Calculated properties

## Cd2OTe (I-42d), (110) surface, 4.1 Å film
HSE06 hybrid DFT results
remark: doubtful: it includes the strain energy of another functional's geometry
surface energy σ: 0.20 J m⁻²